Computed values

[r2SCAN+D4] (POCl3)(Cl2) (P21/m): maximum IR mode intensity = 469 km/mol per formula unit, volume-normalized sum of all IR mode intensities = 7.77 km/mol per Å³, strength of the most intense infrared absorption line normalised to the summed strength of all lines = 34 %, maximum phonon frequency ω_max at the Gamma point (no NAC) = 1263 cm⁻¹
[r2SCAN+rVV10] As1 Rb1 (P2₁2₁2₁): maximum IR mode intensity = 19 km/mol per formula unit, volume-normalized sum of all IR mode intensities = 1.60 km/mol per Å³, strength of the most intense infrared absorption line normalised to the summed strength of all lines = 18 %, maximum phonon frequency ω_max at the Gamma point (no NAC) = 209 cm⁻¹